Computed values

compound	space group	theory	result
Mn-Pt-Cu-Ga compound MnPtCuGa	F$\bar{4}$3m	r²SCAN	unscreened intraband plasma energy 6.81 eV; lowest volume plasmon energy E$_p$ 14.71 eV; localized surface plasmon resonance quality factor −ε$_1$/ε$_2$ at 633 nm 0.19; solar absorptance of an opaque sample 39 %; daylight transmission at 10 nm thickness 39 %; mean imaginary part of the interband dielectric function from 800 to 2500 nm 12
La$_5$Pt$_2$N$_2$ (lanthanum platinum nitride)	Ima2	r2SCAN+rVV10	average Bader volume of La 23.8 Å3; average Bader volume of Pt 37.4 Å3; average Bader volume of N 17.1 Å3
Te6O11Cl2	Cmcm	r2SCAN+rVV10	electron DOS effective mass 3.2 m_0; N$_c$ at 300 K 1.4e+20 per cm³; energy distance from the lowest conduction band to the next 0.00 eV; hole mass 3.0 m_0; m$_h$* (DOS) 4.8 m_0; effective density of states in the valence band at 300 K 2.6e+20 per cm³
SrHf4(PO4)6	R-3	HSE	calculated bandgap energy 7.06 eV
spinel In$_2$CdO$_4$	-	r²SCAN	occupation n_4d per Cd atom 9.9; normalized first moment of the occupied Cd 4d projected density of states about the VBM -6.05 eV; occupation n_5s per In atom 0.5; normalized first moment of the occupied In 5s projected density of states about the VBM -4.09 eV; occupation n_5p per In atom 0.7; normalized first moment of the occupied In 5p projected density of states about the VBM -2.49 eV
MoRh	P4/mmm	r²SCAN	plasma frequency ω$_p$ 7.49 eV; root mean square (RMS) electron velocity on the Fermi surface 7.97 ×10⁵ m/s; ρ$_0$ × λ 7.25 ×10⁻¹⁶ Ω m²; plasma frequency along the direction where it is lowest 7.12 eV; largest principal plasma frequency 7.68 eV; product of resistivity and electron mean free path along the most favourable axis 6.99 ×10⁻¹⁶ Ω m²
LaSbTe	P4/nmm	r2SCAN+rVV10	absorptive part of the interband relative permittivity at 0.5 eV 6.0; absorptive part of the interband relative permittivity at 0.75 eV 8.3; absorptive part of the interband relative permittivity at 1 eV 14; absorptive part of the interband relative permittivity at 1.25 eV 7.7; absorptive part of the interband relative permittivity at 1.5 eV 5.1; absorptive part of the interband relative permittivity at 2 eV 3.8
LiAlMo$_2$O$_8$ (lithium aluminum molybdenum oxide)	P$\bar{1}$	GW (G0W0@r2SCAN)	calculated bandgap energy 6.26 eV
TlBa3Br7	Cmcm	r2SCAN+rVV10	normalized first moment of the occupied Br 4p projected density of states about the VBM -1.53 eV
PdScF$_6$ (palladium scandium fluoride)	P$\bar{1}$	r²SCAN	electric field gradient V$_{zz}$ at Sc -4.40 ×10²¹ V/m²; EFG asymmetry parameter η at the Sc site 0.11; absolute value of eQV_zz/h at the scandium nucleus 23.4 MHz; highest ν$_{NQR}$(Sc) 5.01 MHz
LiRaH$_3$ (lithium radium hydride)	Pm$\bar{3}$m	r²SCAN	electron DOS effective mass 0.70 m_0; N$_c$ at 300 K 1.5e+19 per cm³; energy distance from the lowest conduction band to the next 2.65 eV; hole mass 0.52 m_0; m$_h$* (DOS) 1.1 m_0; effective density of states in the valence band at 300 K 2.9e+19 per cm³
Y-Pd-Cu compound YPd$_2$Cu$_3$	P6/mmm	r²SCAN	average Bader volume of Y 15.3 Å3; average Bader volume of Pd 18.0 Å3; average Bader volume of Cu 14.4 Å3
Tl2Pb3Br8	C2/m	r2SCAN shifted to the HSE06 gap + spin-orbit coupling	refractive index n (λ → ∞) 2.15; optical permittivity ε$_{opt}$ 4.64; 589 nm refractive index 2.30; long-wavelength refractive-index anisotropy 0.049; birefringence (λ = 589 nm) 0.074; Abbe no. 9.7
Zr-Cu-Al compound ZrCu$_4$Al$_8$	I4/mmm	r²SCAN	wavelength at the reflectance minimum 450 nm; reflectance at the dip 59 %
Ca-Mg-Pd compound Ca$_2$MgPd$_3$	R$\bar{3}$m	r²SCAN	minimum Mg–Pd interatomic distance 2.66 Å; minimum Ca–Pd interatomic distance 3.06 Å
Ta-Be-Al compound Ta$_2$Be$_3$Al	P6$_3$/mmc	r²SCAN	average QTAIM charge of Ta 0.09 e; average QTAIM charge of Be 0.24 e; average QTAIM charge of Al -0.90 e
Ti-Au compound Ti$_2$Au$_3$	P4/nmm	r²SCAN	calculated bandgap energy 0.00 eV
Ba6As3N	R-3	HSE	calculated bandgap energy 1.25 eV
Ba$_2$Pt$_6$ZnSi (barium platinum zinc silicide)	R$\bar{3}$m	r²SCAN	unscreened intraband plasma energy 2.69 eV; lowest unscreened intraband plasma energy over electric-field directions 1.15 eV; lowest volume plasmon energy E$_p$ 19.80 eV; solar absorptance of an opaque sample 47 %; daylight transmission at 10 nm thickness 25 %; width of the energy range where the principal components of Re ε differ in sign 0.00 eV
Na3POS3	Cmc21	r²SCAN	elastic stiffness constant C$_{44}$ 12.6 GPa; elastic stiffness constant C$_{55}$ 16.3 GPa; elastic stiffness constant C$_{66}$ 8.6 GPa
Nb-W-Ir compound Nb$_4$WIr$_5$	P4/mmm	r²SCAN	ΔE$_f$ -0.53 eV per atom
RbSn$_2$Br$_5$ (rubidium tin bromide)	I4/mcm	r2SCAN+rVV10	average QTAIM charge of Rb 0.85 e; average QTAIM charge of Sn 1.19 e; average QTAIM charge of Br -0.64 e
TaIrAu	Imm2	r²SCAN	absorption cross section per particle volume (C$_{abs}$/V) for a small sphere immersed in water, 400 to 700 nm 7.5 μm²/μm³; absorption cross section per particle volume (C$_{abs}$/V) for a small sphere immersed in water, 700 to 1350 nm 4.5 μm²/μm³
Au-Zn compound Au$_8$Zn	I4/mmm	r²SCAN	wavelength at the reflectance minimum 460 nm; reflectance at the dip 38 %
Sc-Ni compound Sc$_2$Ni	P$\bar{6}$2m	r²SCAN	absorption cross section per particle volume (C$_{abs}$/V) for a small sphere immersed in water, 400 to 700 nm 13 μm²/μm³; absorption cross section per particle volume (C$_{abs}$/V) for a small sphere immersed in water, 700 to 1350 nm 6.7 μm²/μm³
Ti-Pd-Zn compound TiPd$_3$Zn	C2/c	r²SCAN	width of the energy range where the principal components of Re ε differ in sign 0.00 eV; mean imaginary part of the interband dielectric function from 800 to 2500 nm 42
Ta-Mo-Zn compound Ta$_3$MoZn$_8$	P3m1	r²SCAN	absorptive part of the interband relative permittivity at 3 eV 15; absorptive part of the interband relative permittivity at 5 eV 8.0
NaZn2AlTe4	I-42m	r²SCAN	r²SCAN bandgap excluding SOC 1.77 eV
C16H12MnN8	C2/c	r2SCAN+rVV10	largest magnetic moment from the spin density integrated over an atomic sphere 4.18 μB; avg. spin splitting (VBM − 1 eV to VBM) 0.004 eV; average spin splitting in the lowest 1 eV of unoccupied states 0.014 eV; energy by which the best altermagnetic configuration is favored over the best non-altermagnetic one 0.0 meV per magnetic atom
CsAg$_2$GaF$_6$ (cesium silver gallium fluoride)	R$\bar{3}$	r²SCAN	calculated E$_g$ (direct) 2.81 eV
CrTiO$_4$ (chromium titanium oxide)	P2$_1$/c	r2SCAN+U	N(E$_F$) 0.058 per eV per atom
CrRh2Ir5	I4/mmm	r2SCAN + spin-orbit coupling	MAE density -4.82 MJ/m³; magnetocrystalline anisotropy (MCA) -3.3 meV per magnetic atom; magnetization due to electron spin 0.08 T